{"formula": "Ni16CoSi7O32", "sg": "P1", "xc": "r2SCAN+U", "magnetic moment [μB/atom]": 0.12}
{"formula": "LaYPb6", "sg": "Fm-3m", "xc": "r²SCAN", "magnetic moment [μB/atom]": 0.00}
{"formula": "NiZrTe2", "sg": "P3m1", "xc": "r²SCAN", "magnetic moment [μB/atom]": 0.00}
{"formula": "Bi3O2SeSI", "sg": "P4nc", "xc": "r2SCAN+rVV10", "magnetic moment [μB/atom]": 0.00}
{"formula": "Ba2MnO4", "sg": "Pnma", "xc": "r²SCAN", "magnetic moment [μB/atom]": 0.00}
{"formula": "Ga2Mo3O12", "sg": "P2_1/c", "xc": "r2SCAN+U", "magnetic moment [μB/atom]": 0.00}
{"formula": "scheelite LuVO4", "xc": "r2SCAN+U", "magnetic moment [μB/atom]": 0.00}
{"formula": "Re3Ni2Ir", "sg": "Pmma", "xc": "r²SCAN", "magnetic moment [μB/atom]": 0.00}
{"formula": "Sc3ReC4", "sg": "Immm", "xc": "r²SCAN", "magnetic moment [μB/atom]": 0.00}
{"formula": "Cs2ZrO3", "sg": "Cmcm", "xc": "r2SCAN+rVV10", "magnetic moment [μB/atom]": 0.00}
{"formula": "ordered ZrCoGa1.5Al3.5", "sg": "Cmm2", "xc": "r²SCAN", "magnetic moment [μB/atom]": 0.00}
{"formula": "Sc3In2N2", "sg": "R-3m", "xc": "r²SCAN", "magnetic moment [μB/atom]": 0.00}
{"formula": "MgHfS3", "sg": "C2/m", "xc": "r²SCAN", "magnetic moment [μB/atom]": 0.00}
{"formula": "Zr4NbAgIn2", "sg": "I4/mcm", "xc": "r²SCAN", "remark": "the magnetic order is undecided", "magnetic moment [μB/atom]": 0.00}
{"formula": "NdBN3H3", "sg": "P6_3/m", "xc": "r²SCAN", "remark": "4f moments left out", "magnetic moment [μB/atom]": 0.00}
{"formula": "CaMgSiS4", "sg": "Pnma", "xc": "r²SCAN", "magnetic moment [μB/atom]": 0.00}
{"formula": "RhGeF6", "sg": "P-1", "xc": "HSE06", "remark": "the magnetic order is undecided", "magnetic moment [μB/atom]": 0.12}
{"formula": "Co2ZrGe", "sg": "P63/mmc", "xc": "r²SCAN", "magnetic moment [μB/atom]": 0.00}
{"formula": "Hf2ZrTiWC5", "sg": "P6_3mc", "xc": "r²SCAN", "magnetic moment [μB/atom]": 0.00}
{"formula": "Mg2Ni3Ga", "sg": "R-3m", "xc": "r²SCAN", "magnetic moment [μB/atom]": 0.00}
{"formula": "NiPtP4", "sg": "Pna2_1", "xc": "r²SCAN", "magnetic moment [μB/atom]": 0.00}
{"formula": "Co2GaGe", "sg": "Fm-3m", "xc": "r²SCAN", "magnetic moment [μB/atom]": 0.36}
{"formula": "KCr22S36", "sg": "P-1", "xc": "r2SCAN+U", "remark": "the magnetic order is undecided", "magnetic moment [μB/atom]": 1.03}
{"formula": "FeCo3B4", "sg": "Pm", "xc": "r²SCAN", "remark": "the magnetic order is undecided", "magnetic moment [μB/atom]": 0.13}
{"formula": "SrCdO2", "sg": "R-3m", "xc": "r²SCAN", "magnetic moment [μB/atom]": 0.00}
{"formula": "YCo3Ga2", "sg": "Cmmm", "xc": "r²SCAN", "magnetic moment [μB/atom]": 0.00}
{"formula": "K3Na9BiNb3O16", "sg": "R3m", "xc": "r²SCAN", "magnetic moment [μB/atom]": 0.00}
{"formula": "Ac3O4", "sg": "P-3m1", "xc": "PBEsol", "magnetic moment [μB/atom]": 0.00}
{"formula": "beta-Ag3VO4", "xc": "r2SCAN+rVV10", "magnetic moment [μB/atom]": 0.00}
{"formula": "Mg4Ti7O13(BO3)", "sg": "P1", "xc": "r2SCAN+U", "remark": "the magnetic order is undecided", "magnetic moment [μB/atom]": 0.11}
{"formula": "Ag11V12O36", "sg": "Cm", "xc": "r²SCAN", "remark": "the magnetic order is undecided", "magnetic moment [μB/atom]": 0.02}
{"formula": "ordered In0.5Ga0.5F3", "sg": "R-3", "xc": "r2SCAN+rVV10", "magnetic moment [μB/atom]": 0.00}